Computed values

HISS run on a regular Si-Si bond with added OH near the interface of SiO2 on Si(001) (model 2), 1.9 Å into the Si from interface 1 (remark: one site in one model; a lower structure may be missing; not checked against measurements) finished: passivation energy relative to molecular O₂ and H₂, EF at Si mid-gap, negative when exothermic = -3.73 eV, ΔE_rxn for passivation (H₂O in, 1/2 H₂ out, EF at Si midgap, neg. = exothermic) = -0.97 eV